DFT results

## wurtzite GaN, N<sub>i</sub>, charge +1, spin 1, about Cs symmetry, nucleus: Ga with 4 N at 1.96 Å, 2.91 Å from the atom with the most spin
PBEsol on HSE06 geometries results
remark: the isotropic part lacks core polarization
isotropic ⁶⁹Ga hyperfine coupling a: -6.82 MHz
axial ⁶⁹Ga hyperfine coupling b (A∥ = a + 2b): 0.73 MHz